{"formula": "a-InGaZnO (In:Ga:Zn = 3:1:1)", "case": "O atom (bonded to 3 In; 2.18 Å from the defect) at an O vacancy (charge 0; the missing O was bonded to 2 In and 1 Zn; nearest metals In at 2.0 Å, Zn at 2.1 Å, In at 2.6 Å, In at 2.7 Å and Ga at 3.4 Å)", "xc": "LAK on r2SCAN geometries", "remark": "such values missed their lab check; a learned potential made the glass; it may ionize in a larger cell", "¹⁷O quadrupolar coupling constant C_Q [MHz]": 1.59}
{"formula": "3C-SiC", "sg": "F-43m", "xc": "DFT-HSE06", "onsite force constant Φii of the silicon atom along any direction [eV/Å²]": 27.0}
{"formula": "a-InGaZnO (In:Ga:Zn = 3:1:2)", "case": "O atom (bonded to 3 In and 1 Zn; 3.71 Å from the defect) at an O vacancy (charge +2; the missing O was bonded to 3 In and 1 Zn; nearest metals Zn at 1.9 Å, In at 1.9 Å, In at 2.6 Å, In at 2.9 Å and In at 3.0 Å)", "xc": "DFT-r2SCAN", "remark": "such values missed their lab check; a learned potential made the glass", "¹⁷O quadrupolar coupling constant C_Q [MHz]": -2.26, "asymmetry ηQ of the quadrupole coupling tensor": 0.39}
{"formula": "fourth intermediate in the aqueous cleavage of the Si-N bond of Si(NH2)2F-NHSiH3 (a cluster model of silicon nitride) by H3PO4", "case": "1 further explicit water, etchant at 1 mol/L, associative path; at this point: adduct", "xc": "ωB97M-V/SMD//B3LYP-D4", "Si-N WBO (bond to leaving group)": 0.62, "charge of the central Si in Knizia's intrinsic atomic orbital scheme [e]": 1.79, "IAO charge on the leaving N [e]": -1.14}
{"formula": "bare (110) face of molybdenum", "case": "reaction [C5H7O2]* + Mo(NMe2)4 → NMe2* + [C5H7O2]Mo(NMe2)3* (Mo(NMe2)4 = tetrakis(dimethylamido)molybdenum) at a full inhibitor layer of acetylacetone (enol) (bound by Hacac → C5H7O2* + ½ H2; 3.3 per nm²), less one molecule per cell,, 1.54 nm² cell", "xc": "r2SCAN+rVV10", "remark": "an unconfirmed saddle; the reference layer relaxed to a lower form", "QTAIM charge of the reacting O atom at the transition state [e]": -1.21, "QTAIM charge of the reacting N atom at the transition state [e]": -1.17}
{"formula": "monoclinic HfO2", "sg": "P21/c", "case": "C on O's site next to Si on Hf's site, charge +1, spin 1/2, on the O site with 4 Hf at a mean 2.20 Å, about C1 symmetry, nucleus: Si with 3 O at 1.64 to 1.67 Å and 1 C at 1.85 Å, part of the defect, 1.85 Å from the atom with the most spin", "xc": "r2SCAN on HSE06 geometries", "remark": "this charge is never the stable one; the isotropic part lacks core polarization", "²⁹Si isotropic hyperfine coupling constant [MHz]": 42.8, "²⁹Si dipolar hyperfine coupling T (A∥ = a_iso + 2T) [MHz]": -3.35}
{"formula": "OH/H-terminated Si0.5Ge0.5(100) (OH on Si and H on Ge of each dimer, alternating sides along the row)", "case": "O atom (in Cl2HMoO2; bonded to Mo, and to Si and Ge of the surface) of reacted MoO2Cl2 (split into Cl2MoO (on Ge and H) and O (on Ge and Si)), coverage 0.82 per nm²", "xc": "r2SCAN on r2SCAN+rVV10 geometries", "remark": "one random arrangement of the alloy; other products may be lower", "ground-state Bader charge of O [e]": -1.45, "atoms-in-molecules (AIM) charge on O with the core vacancy present and its charge counted [e]": -0.91, "Bader electrons gained by the adsorbate upon core-hole creation (overestimates the charge transfer)": 0.35}
{"formula": "amorphous InGaZnO4 quenched at 270 K/ps", "case": "Zn atom (bonded to 4 O; 3.79 Å from the defect) at an O vacancy (charge 0; the missing O was bonded to 2 In and 1 Ga; nearest metals In at 1.7 Å, In at 1.8 Å, Ga at 2.4 Å, Ga at 3.5 Å and In at 3.7 Å)", "xc": "LAK on r2SCAN geometries", "remark": "such values missed their lab check; a learned potential made the glass; includes a lasting rearrangement of the glass", "C_Q (e²qQ/h) of ⁶⁷Zn [MHz]": 21.1}
{"formula": "the second transition state in the aqueous cleavage of the Ge-N bond of Ge(OH)3-NH2 (a cluster model of the oxidised surface of a nitride of Ge) by acid hydrolysis with H3O⁺", "case": "3 further explicit waters, etchant at 1 mol/L, associative path; at this point: H transfer", "xc": "B3LYP-D4/C-PCM", "d(Ge–N) for the bond to the leaving group [Å]": 2.058, "magnitude of the imaginary wavenumber [cm-1]": 454}
{"formula": "a C vacancy near the interface of SiO2 on 4H-SiC(11-20)", "case": "0.8 Å into the 4H-SiC from interface 2, at a site bonded to 1 O + 3 Si", "xc": "DFT-HSE06", "remark": "one site in one model", "integrated spin density in charge state -1 [μ_B]": 1, "minimum O-Si distance across the vacancy (q = -1) [Å]": 1.73, "maximum Hirshfeld spin moment on a single atom (Si), charge state -1 [μ_B]": 0.17}
{"formula": "H3O⁺-assisted cleavage of the Si–N bond of Si(NH2)3-N(SiH3)2 (a Si3N4 model cluster) by HF in water", "case": "3 further explicit waters, etchant at 1 mol/L, its parts already together, associative path", "xc": "ωB97M-V/SMD//B3LYP-D4", "remark": "this method missed its lab check", "reactant complex (RC) electronic energy relative to infinitely separated reactants [kJ/mol]": -95.8, "electronic energy of the first transition state (Si-O bond formation) relative to the separated reactants [kJ/mol]": -87.7, "ΔE_elec of the first intermediate (adduct) vs. separated reactants [kJ/mol]": -121.2, "relative electronic energy of TS2 (2 H transfers, separated reactants as zero) [kJ/mol]": -116.4, "electronic energy of the second intermediate (adduct) relative to the isolated reactants [kJ/mol]": -169.2, "ΔE(TS3, H transfer) relative to isolated reactants [kJ/mol]": -166.1}
{"formula": "Σ3 (110)/(114)[1-10] asymmetric tilt grain boundary in fcc Al", "xc": "DFT-PBEsol", "remark": "the same calculation in r2SCAN missed its lab check", "GBE (grain boundary energy) [J m-2]": 0.296}